DFT (r2SCAN) predicts that a neutral aluminum monovacancy (V_Al) (site 4 of 7) in Hf5Al11 in #99 (32-atom cell, Hf-rich) has a defect formation energy of 1.27 eV.
DFT (r2SCAN) predicts that Fe substituting for Cu in Cu2HgSiS4 in Pmn21 (1 in 8) has a net spin moment of the cell of 3.074 μB and a largest spin moment on one atom of 2.780 μB.
DFT (r2SCAN) gives AgCuAlInTe4 in #82 a bulk modulus of 49 GPa.
DFT (r2SCAN) gives arsenic incorporated on the carbon sublattice (As_C) (site 2 of 3) in GeSi5C5Sn in #143 (1 in 30) a substitution energy of 2.73 eV.
hybrid DFT (HSE06) gives a two-dimensional structure of SbS2 a height between the outermost atoms of 2.421 Å.
hybrid DFT (HSE06) predicts that TlF3(100) surface in #62 (8.8 Å film) (remark: doubtful: it includes the strain energy of another functional's geometry) has a surface energy of 0.77 J/m2.
hybrid DFT (HSE06) gives InAl4AsSb4 in #44 a volume of 29.0 Å³/atom.
DFT (r2SCAN) gives a neutral silicon interstitial (Si_i) in Ca5InSi2 in #69 (32-atom cell) a largest shift of a host atom of 0.968 Å.